DFT results

Ca4SbPO in I4mm by DFT-r2SCAN → mean electron effective mass 0.31 m_e
triclinic MgV6O5F19 in P1 by r²SCAN+U+rVV10 → hole mass (at 3° from b) 4.6 m_e, hole mass (at 3° from a) 23 m_e
HgAsP in Cm by r²SCAN+rVV10 → interband ε2 (0.5 eV) 0.01, interband ε2 (0.75 eV) 1.8, interband ε2 (1 eV) 9.3, interband ε2 (1.25 eV) 10, interband ε2 (1.5 eV) 9.9, interband ε2 (2 eV) 10
Ti2Bi in I4/mmm by DFT-r2SCAN → states at the Fermi level per eV per atom of its element (Ti 3d) 0.63, states at the Fermi level per eV per atom of its element (Bi 6s) 0.007, states at the Fermi level per eV per atom of its element (Bi 6p) 0.12
hexagonal Sr2NiAgP2 in P-6m2 by DFT-r2SCAN → formation energy -0.85 eV/atom
Fr2LiPmI6 in Fm-3m by r²SCAN+rVV10 → electron density of states mass 3.5 m_e, effective density of conduction states at 300 K 1.6e+20 per cm³, distance to the next conduction band 0.00 eV, hole mass 1.2 m_e, hole density of states mass 5.1 m_e, effective density of valence states at 300 K 2.9e+20 per cm³
rhombohedral Ti4MoC5 in R-3m by DFT-r2SCAN → interband ε2 (0.5 eV) 30, interband ε2 (0.75 eV) 60, interband ε2 (1 eV) 39, interband ε2 (1.25 eV) 24, interband ε2 (1.5 eV) 16, interband ε2 (2 eV) 14
Ni5SnSb in P4/mmm by DFT-r2SCAN → shear modulus 53.3 GPa, Young's modulus 144 GPa, Poisson ratio 0.35, density 9.12 g/cm³, hydrostatic bulk modulus 161 GPa, universal anisotropy index 0.90
monoclinic Ni2IrZn8 in C2/m by DFT-r2SCAN → shear modulus 50.5 GPa, Young's modulus 135 GPa, Poisson ratio 0.34, density 9.70 g/cm³, hydrostatic bulk modulus 137 GPa, universal anisotropy index 3.3
tetragonal La2Pd4AgAs3 in P-4m2 by DFT-r2SCAN → electrons per atom (filled shells, Ag 4d) 9.8, band centre from the Fermi level (filled shells, Ag 4d) -5.00 eV, electrons per atom (filled shells, As 4s) 1.6, band centre from the Fermi level (filled shells, As 4s) -11.59 eV, electrons per atom (filled shells, As 4p) 3.7, band centre from the Fermi level (filled shells, As 4p) -3.66 eV
cubic ZrRhPdZn in F-43m by DFT-r2SCAN → unscreened plasma energy of free electrons 5.12 eV, lowest plasmon 13.48 eV, sunlight absorbed by an opaque piece 44 %, daylight through a 10 nm film 35 %, mean interband ε2 from 800 to 2500 nm 28
Ca5Pd6Si6 in Im-3m by DFT-r2SCAN → plasma frequency 3.80 eV, rms Fermi velocity 5.79 ×10⁵ m/s, resistivity times mean free path 21.2 ×10⁻¹⁶ Ω m²
monoclinic AuSiTe in C2/m by r²SCAN+rVV10 → elastic constant (C44) 1.6 GPa, elastic constant (C55) 36.9 GPa, elastic constant (C66) 23.4 GPa, elastic constant (C15) 20.0 GPa, elastic constant (C25) 4.5 GPa, elastic constant (C35) -4.5 GPa
Ag3Cd4F12 in Im-3 by DFT-r2SCAN → magnetisation 0.039 T, spin polarisation at Fermi level -100 %
cubic Yb3PbO in Pm-3m by DFT-r2SCAN → bulk modulus 66 GPa
monoclinic C6H6S5 in P21/c by r²SCAN+rVV10 → hole mass (along a) 1.9 m_e, hole mass (along b) 4.0 m_e, hole mass (along c) 49 m_e